Computed values

Formula & Symmetry & Case & Theory & Remark & Result \\
\hline
ordered Hf0.5Zr0.5O2 & #7 & titanium-nitrogen pair (TiHf–NO), polar orthorhombic phase, Hf and Zr in alternate (001) planes, charge +1, on the O site with 2 Hf at 2.04 to 2.14 Å and 1 Zr at 2.17 Å & r2SCAN meta-GGA & - & q_Bader(O) for one atom 3.7 Å from the defect center -1.33 e; mean QTAIM charge q(O) of 2 atoms 4.2 Å from the centre of the defect -1.34 e; q_Bader(O) for one atom 4.8 Å from the defect center -1.33 e \\
amorphous SiO2 with 4.1 OH per nm² & - & O atom (in C3H9OSi; bonded to C and Si; accepting an H bond from O) of the adsorbed product of the step O-H* + SiHMe(OEt)2 → O-SiHMe(OEt)* + EtOH, coverage 0.69 per nm² & r²SCAN ΔSCF on r²SCAN+rVV10 geometries & its lab check passed, but had no case like this; one small patch, and a learned potential made the glass; the surface is metastable, as it has a lower form; the product may have lower forms & BE(O 1s) relative to E_vac of the surface prior to adsorption (single-line experimental calibration) 538.10 eV; XPS chemical shift of O 1s from the substrate component -0.11 eV; initial-state O 1s chemical shift referenced to the substrate signal -0.03 eV; screening component of the substrate-referenced oxygen 1s binding-energy shift -0.08 eV \\
Gd/F co-doped Hf0.5Zr0.5O2 (antipolar o-phase, Pbca, 12.5% Gd on cation sites, 6.25% F on anion sites) & - & stress-free, one quasi-random Hf14Zr14Gd4O60F4 cell & DFT (PBEsol) & not checked against measurements & total energy difference with respect to the polar Pca2_1 polymorph -10.4 meV per formula unit \\
Ta2AlC & #194 & osmium on the carbon site (OsC) & PBEsol on r²SCAN geometries & not checked against measurements; the whole cell distorts, so it may depend on the cell's size & solution energy of Os relative to bulk Os and diamond 6.03 eV \\